DFT results

Calculations on the monoclinic Hf4 N8 Zr3(20-1) surface (C2/m) with the study of adsorption in HSE06+D4 (starting from r2SCAN's structures) yield an adsorption energy of CO by HSE06+D4 of -1.12 eV.

Calculations on the orthorhombic Ag1 F2(110) surface (Pbcn) with the study of adsorption in HSE06+D4 (starting from r2SCAN+rVV10's structures) yield an adsorption energy of CO by HSE06+D4 of -0.20 eV.

Calculations on the tetragonal Ag1 As1 In2 Se2(001) surface (I-4m2) with the study of adsorption in HSE06+D4 (starting from r2SCAN's structures) yield an adsorption energy of CO by HSE06+D4 of -0.16 eV.

Calculations on the tetragonal Ag2 Be1 Sn1 Te4(110) surface (I-4) (slab: large) with the study of adsorption in HSE06+D4 (starting from r2SCAN's structures) yield an adsorption energy of CO by HSE06+D4 of -0.18 eV.

With the study of adsorption in HSE06+D4 (starting from r2SCAN's structures), we obtain for the monoclinic As4 Ga2 Sr3(10-1) surface (C2/c) an adsorption energy of CO by HSE06+D4 of -0.44 eV.

Calculations on the tetragonal Ga2 Se1 Si1(110) surface (I-42d) with the study of adsorption in HSE06+D4 (starting from r2SCAN's structures) yield an adsorption energy of CO by HSE06+D4 of -0.42 eV.

Calculations on the monoclinic AgHC2O2(101) surface (P21/c) (slab: large) with the study of adsorption in HSE06+D4 (starting from r2SCAN+rVV10's structures) yield an adsorption energy of CO by HSE06+D4 of -0.62 eV.

With the study of adsorption in HSE06+D4 (starting from r2SCAN's structures), we obtain for the monoclinic ordered CdGeAs0.5P1.5(30-1) surface (C2) (slab: large) an adsorption energy of CO by HSE06+D4 of -0.61 eV.

Calculations on the tetragonal Ag1 In1 Te4 Zn2(001) surface (I-42m) with the study of adsorption in HSE06+D4 (starting from r2SCAN+rVV10's structures) yield an adsorption energy of CO by HSE06+D4 of -0.21 eV.

With the study of adsorption in HSE06+D4 (starting from r2SCAN+rVV10's structures), we obtain for the monoclinic Ag2 Cd1 Ge1 Se2 Te2(100) surface (C2) an adsorption energy of CO by HSE06+D4 of -0.20 eV.

With the study of adsorption in HSE06+D4 (starting from r2SCAN's structures), we obtain for the MoAlB MAB phase(010) surface an adsorption energy of CO by HSE06+D4 of -1.94 eV.

Calculations on the monoclinic ordered AgIn0.5Ga0.5O2(11-1) surface (P2/m) (slab: large) with the study of adsorption in HSE06+D4 (starting from r2SCAN's structures) yield an adsorption energy of CO by HSE06+D4 of -0.36 eV.

Calculations on the rhombohedral O12 Sc4 Zr3(0001) surface (R-3) with the study of adsorption in HSE06+D4 (starting from r2SCAN's structures) yield an adsorption energy of CO by HSE06+D4 of -0.39 eV, an adsorption energy of H2O by HSE06+D4 of -0.79 eV and an adsorption energy of CO less that of H2O by HSE06+D4 of 0.40 eV.

With the study of adsorption in HSE06+D4 (starting from r2SCAN+rVV10's structures), we obtain for the (110) surface of GeSiS4 (I-4) an adsorption energy of CO by HSE06+D4 of -0.32 eV.

With the study of adsorption in HSE06+D4 (starting from r2SCAN's structures), we obtain for the tetragonal As3 Pt7 Sr2 Ti1(001) surface (I-4m2) an adsorption energy of CO by HSE06+D4 of -1.72 eV.

With the study of adsorption in HSE06+D4 (starting from r2SCAN+rVV10's structures), we obtain for the tetragonal Ag2 Cs3 F6(001) surface (I4/mmm) an adsorption energy of CO by HSE06+D4 of -0.14 eV.

With the study of adsorption in HSE06+D4 (starting from r2SCAN+rVV10's structures), we obtain for the orthorhombic C1 Pt1 Zr3(130) surface (Cmcm) (slab: large) an adsorption energy of CO by HSE06+D4 of -2.70 eV.

With the study of adsorption in HSE06+D4 (starting from r2SCAN+rVV10's structures), we obtain for the orthorhombic Cs1 I7(110) surface (Cmcm) an adsorption energy of CO by HSE06+D4 of -0.13 eV.

Calculations on the tetragonal Cu1 K1 O1(110) surface (I4/mmm) with the study of adsorption in HSE06+D4 (starting from r2SCAN's structures) yield an adsorption energy of CO by HSE06+D4 of -1.26 eV.

With the study of adsorption in HSE06+D4 (starting from r2SCAN+rVV10's structures), we obtain for the orthorhombic Bi1 S3 Sc1(001) surface (Pnma) (slab: large) an adsorption energy of CO by HSE06+D4 of -0.26 eV.

Calculations on the triclinic Ba1 Nb1 O6 Pr1 Sr1(1-12) surface (P-1) with the study of adsorption in HSE06+D4 (starting from r2SCAN's structures) yield an adsorption energy of CO by HSE06+D4 of -1.46 eV.

With the study of adsorption in HSE06+D4 (starting from r2SCAN+rVV10's structures), we obtain for the orthorhombic In1 Te3 Y1(010) surface (Ama2) an adsorption energy of CO by HSE06+D4 of -0.10 eV.

Calculations on the (0001) surface of AlGeTe3 (P-31m) with the study of adsorption in HSE06+D4 (starting from r2SCAN+rVV10's structures) yield an adsorption energy of CO by HSE06+D4 of -0.09 eV.

With the study of adsorption in HSE06+D4 (starting from r2SCAN+rVV10's structures), we obtain for the (001) surface of ScGeSe (P4/nmm) an adsorption energy of CO by HSE06+D4 of -0.61 eV.